1. CdIn2GeP4 in No. 31: HSE06 hybrid DFT volume 24.1 Å^3/atom